First-principles data

zinc-blende gallium arsenide (F-43m, #216), As_i center, charge -1, atom: Ga with 4 As at 2.34 to 2.49 Å, 2.3 Å from the defect by DFT-r2SCAN -> net Bader charge on Ga in the ground state 0.62 e, defect-induced change in the Bader charge on gallium -0.05 e
monoclinic gallium(III) oxide, S_O–O_i, charge 0, on the O site with 3 Ga at 1.84 to 1.94 Å, atom: Ga with 3 O at 1.81 to 1.82 Å and 1 S at 2.25 Å, 2.3 Å from the defect by DFT-r2SCAN -> net Bader charge on Ga in the ground state 1.79 e, defect-induced change in the Bader charge on gallium -0.12 e
wurtzite gallium nitride, As_N–O_N, charge +1 by DFT-r2SCAN -> Ga Bader charge (one atom, 1.4 Å from the defect center) 1.44 e, Ga Bader charge (one atom, 2.4 Å from the defect center) 1.42 e, average net Bader charge of 2 gallium atoms at a distance of 2.5 Å from the defect centre 1.65 e, average Bader charge of 2 Ga atoms 3.4 Å from the defect center (lower-valued of 2 types at that distance) 1.42 e, q_Bader(Ga) for one atom 3.4 Å from the defect center (higher of 2 distinct values at this distance) 1.65 e, average net Bader charge of 2 nitrogen atoms at a distance of 3.5 Å from the defect centre -1.61 e
bare amorphous InGaZnO4, surface Ga atom (bonded to 3 O, and to Co of the adsorbate; 1.9 Å below the adsorbate-free surface's top heavy atom) beside intact adsorbed CoCp(CO)2, coverage 0.86 per nm² by r²SCAN on r²SCAN+rVV10 geometries (remark: one small patch, and a learned potential made the glass; a bond of the surface opens) -> net Bader charge of the gallium atom in the ground state 1.48 e, QTAIM charge of Ga in the presence of the core hole, including the hole's charge 1.68 e